Computed values

Compound & System & Functional & Remark & Initial-state In 1s binding-energy shift (relative to its element's mean in the defect-free film) [eV] & Initial-state In 1s binding-energy shift (relative to the same atom without the defect) [eV] \\
\hline
low-density amorphous structure of InGaZnO$_{4}$ at 5.24 grams per cubic centimetre & In atom (bonded to 6 O; to 5 O without the defect; 3.13 Å from the defect) at interstitial H (charge -1; as a hydroxyl; nearest metals Ga at 2.5 Å, In at 2.6 Å, In at 2.8 Å, In at 2.8 Å and In at 3.1 Å) & r²SCAN & not checked against measurements; a learned potential made the glass; metals trap two of the electrons, and in HSE06 such forms are almost never as stable as charge +1; without the cell's charged background, about 0.2 eV higher per unit of positive charge; with the core hole its sign may differ & 0.34 & 0.03 \\